Simulation summary

At the DFT-PBEsol level, the (110) surface of HfNbN2 (space group Pbcm) (8.0 Å film) shows a workfunction of 3.60 eV.
According to HISS, an ordered Sn<sub>0.25</sub>Ge<sub>0.75</sub>(10-10) slab (space group No. 148) (9.0 Å thick layer) has a workfunction of 4.48 eV.
At the HSEsol level, an YScPt<sub>2</sub>(110) slab (space group No. 225) (7.1 Å thick layer) shows a workfunction of 3.56 eV.
At the HSEsol level, the V<sub>Se</sub><sup>×</sup> defect in a sheet of Nb<sub>3</sub>Se<sub>2</sub> (45-atom supercell) shows a workfunction of 4.08 eV.